Simulation summary

bare Ag(111) following nitrogen adsorption, 1.2 × 10¹⁴ cm⁻² N added, reaction 1/2 N2(g) → N(surface), 0.86 nm² cell by r2SCAN+rVV10 (remark: this method missed its lab check) → mean energy change of the reaction on going from zero to this coverage 2.88 eV